Calculated properties

C6H20N6O8Pt (P-1) was studied in r2SCAN+rVV10, where its m*_DOS (electrons) equals 8.8 m0, its NC (300 K) equals 6.5e+20 per cm³, its energy separation to the next conduction band equals 0.06 eV, its mh equals 4.2 m0, its valence band DOS mass equals 5.9 m0 and its effective valence band density of states (300 K) equals 3.6e+20 per cm³.
Within r²SCAN, KAg3Cd(CN)6 (P312) is found to have a valence-band separation Ev1 − Ev2 of 0.00 eV.
Within r²SCAN, Hf5Co4Rh (P4/mmm) is found to have a formation energy from the elements of -0.51 eV/atom.
C12H13NO3 (P21) was studied in r2SCAN+rVV10, where its avg. Bader vol. (C) equals 9.1 Å^3, its avg. Bader vol. (H) equals 6.2 Å^3, its avg. Bader vol. (O) equals 16.4 Å^3 and its avg. Bader vol. (N) equals 11.1 Å^3.
ordered Mg0.5Cd0.5O (R-3m) was studied in HSE06, where its computed minimum direct band gap equals 3.42 eV and its computed energy gap including spin-orbit interaction equals 2.93 eV.
Ca3Rh4Ge4 (I-43m) was studied in r²SCAN, where its minimum Rh–Ge interatomic distance equals 2.35 Å and its minimum Ca–Ge interatomic distance equals 3.10 Å.
Within r2SCAN+U, CeAl2PuO6 (C2) is found to have an effective valence band density of states (300 K) of 1.2e+20 per cm³, a VB1–VB2 splitting in the spin channel of the VBM of 0.24 eV and an absolute VBM↑–VBM↓ separation of 2.77 eV.
ScRhGa2 (Cmcm) was studied in r²SCAN, where its C44 equals 57.9 GPa, its C55 equals 72.4 GPa and its C66 equals 4.3 GPa.
Within r2SCAN+rVV10, CsAgPuCl5 (C2/c) is found to have a VB1–VB2 splitting in the spin channel of the VBM of 0.00 eV and an absolute VBM↑–VBM↓ separation of 1.39 eV.
Within r2SCAN+U, NaAgCuF6 (P42nm) is found to have a highest spin moment in any atom-centred sphere of 1.15 μB, a splitting between spin-up and spin-down bands averaged over the top 1 eV of filled states of 0.058 eV, a splitting between spin-up and spin-down bands averaged over the bottom 1 eV of empty states of 0.075 eV and an energy change from the most favourable altermagnetic order to the most favourable competing order of 3.0 meV per magnetic atom.
Within r2SCAN+U+rVV10, KNiFe2Cl8 (C2/m) is found to have a site-projected magnetic moment of Ni of -1.65 μB and a site-projected magnetic moment of Fe of 3.69 μB.
Na2BaPuCl8 (P2/m) was studied in r2SCAN+U, where its size of the Ba NMR quadrupolar coupling CQ equals 81.1 MHz and its Ba NQR frequency ν_NQR (highest line) equals 43.7 MHz.
Within r2SCAN+rVV10, Cs2TeS2 (Cmc21) is found to have an a-axis hole effective mass of 2.8 m0, a hole effective mass along [010] of 2.9 m0 and a c-axis hole effective mass of 2.9 m0.
MgPtNpO6 (P-31c) was studied in r²SCAN, where its hole eff. mass (ab plane) equals 22 m0.
Within r²SCAN, La5CuIn4 (P4/mmm) is found to have a La-5d N(EF) per eV per La atom of 0.97, a La-4f N(EF) per eV per La atom of 0.098, a Cu-3d N(EF) per eV per Cu atom of 0.17, an In-5s N(EF) per eV per In atom of 0.039 and an In-5p N(EF) per eV per In atom of 0.39.
Fe8GaGe2 (Immm) was studied in r²SCAN, where its (ρλ)_max (worst transport axis) equals 14.8 ×10⁻¹⁶ Ω m² and its spin polarization of the current equals 71 %.
Within r²SCAN, Sr2SF2 (P-3m1) is found to have a B/G of 1.78, a compressional wave velocity of 5.23 km/s, a transverse sound velocity of 2.96 km/s, a Debye velocity of 3.29 km/s, a θD of 357 K and a lower limit of lattice thermal conductivity of 0.82 W/m·K.
Within r²SCAN, EuZn2 (Imma) is found to have a shear elastic modulus of 18.5 GPa, a Young modulus of 49.1 GPa, a negative ratio of transverse to axial strain of 0.33, a mass density of 7.25 g/cm3, a K of 47.0 GPa and a universal anisotropy index A^U of 0.93.
Ba8Bi5Te (I-4) was studied in r2SCAN+rVV10, where its DOS at EF equals 0.67 per eV per atom.
Within r2SCAN+SOC, Na4CdH6 (Cc) is found to have a VB spin splitting of 17 meV and a spin-splitting energy ΔE (CB) of 0.00 meV.
LuAl3C3 (P63/mmc) was studied in r²SCAN, where its valence-band separation Ev1 − Ev2 equals 0.20 eV.
SrCoOsO6 (P312) was studied in HSE06, where its maximum magnitude of the atomic-sphere moment μ(Os) equals 0.44 μB.
Within r²SCAN, BaIn2HfF8 (P2/m) is found to have a valence-band separation Ev1 − Ev2 of 0.69 eV.
Within r²SCAN, RuAuAl2 (Cmmm) is found to have an interband imaginary permittivity ε″ at 3 eV of 11 and an interband imaginary permittivity ε″ at 5 eV of 11.